## Au (space group Fm-3m), slip by 1/2[1-10] on (111)
LDA on r2SCAN geometries results
remark: not checked against measurements
unstable stacking energy, atoms relaxed only perpendicular to the fault plane: 299 mJ/m²

## gas-phase reaction As(vinyl)3 → As(vinyl)2 + vinyl
PBE0-D3(BJ) results
remark: not checked against measurements
bond dissociation enthalpy at 298 K: 269.8 kJ/mol
reaction entropy ΔS_r (298 K, 1 bar): 170 J/(mol K)

## Zn at the symmetric Σ11 (113)[1-10] tilt GB in face-centered cubic Rh, replacing Rh, 1.19 solute atoms per nm²
r2SCAN + Landauer transport results
remark: this method missed its lab check on pure metals' clean boundaries; may not be converged
solute-induced increase in specific grain boundary resistance: 0.047 fΩ m²
area-specific resistance: 0.241 fΩ m²
mean electron reflectance: 36.3 %
ballistic Landauer conductance per unit area: 1.505 ×10¹⁵ S/m²

## Ti on Mo's site beside O on S's site in free-standing monolayer 2H-MoS2
r2SCAN+rVV10 results
remark: such values missed their lab check
trap level E_t − E_v (-/2-): 1.81 eV
trap depth E_c − E_t (-/2-): -0.04 eV
(-1/-2) charge transition level relative to the vacuum level: -4.35 eV

## polar o-ZrO2 with 3.12% of the cations replaced by Cd and 1.56% of the O sites left vacant as compensation, cell and ions relaxed to zero stress, single Zr31CdO63 SQS cell, single-domain state, 1 along the long axis, 3 along P measured from the fluorite phase
r2SCAN+rVV10 results
clamped-ion contribution to the piezoelectric constant e33: 0.62 C m⁻²
e33 − e33^(0), with e33^(0) the clamped-ion term: -2.08 C m⁻²
clamped-ion elastic stiffness constant c33: 413 GPa

## (10-14) NiCl2, reaction Ni* + PF3(g) → Ni(PF3)* at a top Ni atom (originally bonded to 5 Cl), in-plane supercell area: 1.44 nm2
r2SCAN+rVV10 results
remark: not checked against measurements
reaction energy of ligand uptake: -0.83 eV

## TiCl* → Ti* + Cl* on the Si-terminated C49-TiSi2(021) surface (a < c < b)
rev-vdW-DF2 results
remark: this method puts whole depositions too far uphill
reaction energy with each species adsorbed separately: 0.67 eV

## brookite TiO2 with 1 Si for Ti in 16 formula units, stress-free
r2SCAN+rVV10 results
remark: this method missed its lab check; these methods wrongly put other TiO2 phases below rutile; the brookite cell's phonons weren't tested
energy relative to rutile: -10.1 meV per formula unit

## the first transition state in the aqueous cleavage of the Ge-Si bond of GeH(OH)2-SiH3 (a cluster model of SiGe) by water, 3 further explicit waters, in pure water, direct path with no adduct; at this point: Ge-O forms, Ge-Si breaks and H transfer
ωB97M-V/SMD//B3LYP-D4 results
Wiberg index of the scissile Ge–Si bond to the leaving group: 0.13
IAO net charge q(Ge) of the central atom: 1.46 e
IAO-derived partial atomic charge on the Si being displaced: -0.28 e
bond order (Wiberg) of the nascent Ge–O bond: 0.71

## a Si vacancy near the interface of SiO2 on Si0.75Ge0.25(001) strained to Si, 8.9 Å into the Si0.75Ge0.25 from interface 2, at a site bonded to 1 Ge + 3 Si, Fermi level at the VBM of Si0.75Ge0.25, against Si
r²SCAN results
remark: one site in one model; not converged with the cell's size; not checked against measurements
formation energy (q = +1): 3.81 eV

## amorphous Ga2O3, Ga atom (bonded to 6 O; to 5 O without the defect; 3.97 Å from the defect) at an O vacancy (charge 0; the missing O was bonded to 3 Ga; nearest metals Ga at 1.7 Å, Ga at 1.9 Å, Ga at 3.1 Å, Ga at 3.2 Å and Ga at 3.7 Å)
r²SCAN results
remark: not checked against measurements; a learned potential made the glass; includes a lasting rearrangement of the glass; with the core hole its sign may differ
initial-state gallium 1s core-electron binding energy minus its mean value in the film without defects: -0.27 eV
Ga 1s BE shift (initial state only, same atom, defective minus pristine): -0.15 eV

## single germanium atom substituted into the molybdenum lattice 2.5 Å beneath the (111) face
BEEF-vdW on rescaled rev-vdW-DF2 geometries results
remark: the same calculation in rev-vdW-DF2 missed its lab check on pure metals
Ge-for-Mo substitution energy vs. solid germanium and molybdenum: 0.57 eV
energy of segregation from the corresponding site 5.2 Å deep to this site (negative if favorable): 0.13 eV